DFT results

- (110)-oriented PdRb$_2$F$_3$Br surface (Amm2), d$_{slab}$ = 9.0 Å: r2SCAN meta-GGA mean distance to the nearest neighbour 2.234 Å, distance between the film's outermost nuclei 8.530 Å, shortest distance between two atoms 1.962 Å
- (11$\bar{2}$0)-oriented Cd$_4$MgS$_3$Se$_2$ surface (R3m), d$_{slab}$ = 4.2 Å: HSE06 hybrid DFT mean distance to the nearest neighbour 2.468 Å, distance between the film's outermost nuclei 2.771 Å, shortest distance between two atoms 2.360 Å
- (101)-oriented FeNaP surface (P4/nmm), d$_{slab}$ = 13.1 Å: DFT (PBEsol) mean distance to the nearest neighbour 2.400 Å, distance between the film's outermost nuclei 12.39 Å, shortest distance between two atoms 2.124 Å
- (110)-oriented Zn$_2$Ag$_8$Sc surface (C2/m), d$_{slab}$ = 7.9 Å: r2SCAN meta-GGA mean distance to the nearest neighbour 2.739 Å, distance between the film's outermost nuclei 7.222 Å, shortest distance between two atoms 2.703 Å
- BiSb$_2$GaSe$_6$ (Cm), 2D sheet, 2-layer slab: rVV10 mean distance to the nearest neighbour 2.682 Å, height between the outermost atoms 17.18 Å, mean spacing of the layers 9.850 Å
- In2AsSb (P4/nmm), (100) surface, 11.3 Å film: DFT (PBEsol) mean distance to the nearest neighbour 2.795 Å, distance between the film's outermost nuclei 9.118 Å, shortest distance between two atoms 2.658 Å
- (010)-oriented Ni$_3$Pt surface (C2/m), d$_{slab}$ = 7.8 Å: DFT (PBEsol) mean distance to the nearest neighbour 2.434 Å, distance between the film's outermost nuclei 6.476 Å, shortest distance between two atoms 2.392 Å
- (110)-oriented Ag$_4$Lu surface (I4/m), d$_{slab}$ = 9.4 Å: r2SCAN meta-GGA mean distance to the nearest neighbour 2.893 Å, distance between the film's outermost nuclei 8.391 Å, shortest distance between two atoms 2.876 Å
- In$_2$Sb$_4$Te$_9$ (Cm), 2D sheet, 2-layer slab: HSE06+D3 mean distance to the nearest neighbour 2.962 Å, height between the outermost atoms 17.46 Å, mean spacing of the layers 10.26 Å
- (11$\bar{2}$0)-oriented CoCsF$_3$ surface (P6$_3$/mmc), d$_{slab}$ = 6.2 Å: HSE06 hybrid DFT mean distance to the nearest neighbour 2.203 Å, distance between the film's outermost nuclei 5.176 Å, shortest distance between two atoms 1.999 Å
- CaInF6 (Fm-3m), (001) surface, 17.2 Å film: r2SCAN meta-GGA mean distance to the nearest neighbour 2.088 Å, distance between the film's outermost nuclei 17.16 Å, shortest distance between two atoms 2.055 Å
- (110)-oriented ZnW$_2$Ti$_3$ surface (P4/mmm), d$_{slab}$ = 9.0 Å: r2SCAN meta-GGA mean distance to the nearest neighbour 2.654 Å, distance between the film's outermost nuclei 6.763 Å, shortest distance between two atoms 2.614 Å
- SrPdAuSi2 (I-4m2), (100) surface, 8.7 Å film: r2SCAN meta-GGA mean distance to the nearest neighbour 2.600 Å, distance between the film's outermost nuclei 6.758 Å, shortest distance between two atoms 2.394 Å
- (10$\bar{1}$0)-oriented Ru$_3$Sc$_3$BP$_2$ surface (P$\bar{6}$2m), d$_{slab}$ = 5.6 Å: r2SCAN meta-GGA mean distance to the nearest neighbour 2.417 Å, distance between the film's outermost nuclei 4.207 Å, shortest distance between two atoms 2.278 Å
- (010)-oriented Ru$_6$Nb$_5$Ta surface (Immm), d$_{slab}$ = 10.3 Å: r2SCAN meta-GGA mean distance to the nearest neighbour 2.601 Å, distance between the film's outermost nuclei 9.776 Å, shortest distance between two atoms 2.505 Å
- (010)-oriented CdMg$_2$S$_3$ surface (Fdd2), d$_{slab}$ = 18.1 Å: HSE06 hybrid DFT mean distance to the nearest neighbour 2.438 Å, distance between the film's outermost nuclei 16.39 Å, shortest distance between two atoms 2.360 Å